DFT results

r2SCAN+rVV10 gives Y$_{2}$SnS$_{4}$ (yttrium tin sulfide) (Fd-3m, No. 227) a splitting of the top two valence bands of 0.00 eV. r2SCAN+rVV10 gives Ba$_{6}$Ge$_{2}$NF (P2$_{1}$/c, No. 14) a splitting of the top two valence bands of 0.00 eV. r2SCAN+rVV10 predicts that Cs$_{2}$NaRhBr$_{6}$ (cesium sodium rhodium bromide) (P-3m1, No. 164) has a splitting of the top two valence bands of 0.00 eV. r2SCAN+rVV10 gives NaInSnSe$_{4}$ (sodium indium tin selenide) (I-4, No. 82) a splitting of the top two valence bands of 0.18 eV. r2SCAN+rVV10 gives LiAg₂AsBr₆ (No. 146) a splitting of the top two valence bands of 0.15 eV. r2SCAN+rVV10 predicts that RbBS$_{2}$ (R-3c, No. 167) has a splitting of the top two valence bands of 0.08 eV. r2SCAN+rVV10 gives Rb$_{3}$SF (P4/mbm, No. 127) a splitting of the top two valence bands of 0.00 eV. r²SCAN gives Na$_{4}$MgTeO$_{6}$ (C2, No. 5) a splitting of the top two valence bands of 0.02 eV. r2SCAN+rVV10 gives AgInTeS (I2$_{1}$2$_{1}$2$_{1}$, No. 24) a splitting of the top two valence bands of 0.00 eV. r²SCAN predicts that Ra2AcNbO6 (C2/m) has a splitting of the top two valence bands of 0.01 eV. r²SCAN predicts that Fr$_{3}$AlH$_{6}$ (francium aluminum hydride) (Fm-3m, No. 225) has a splitting of the top two valence bands of 0.00 eV. r2SCAN+rVV10 gives Th2CBr3 (C2/m) a splitting of the top two valence bands of 1.91 eV. r²SCAN predicts that Cs2Li3GaS4 (Ibam) has a splitting of the top two valence bands of 0.02 eV. r²SCAN predicts that Ba$_{2}$PtH$_{6}$ (barium platinum hydride) (Cmce, No. 64) has a splitting of the top two valence bands of 0.00 eV. r²SCAN gives RbLaPtO$_{3}$ (rubidium lanthanum platinum oxide) (C2/m, No. 12) a splitting of the top two valence bands of 0.26 eV. r²SCAN predicts that Tm(SeO$_{3}$)Cl (Pnma, No. 62) has a splitting of the top two valence bands of 0.00 eV.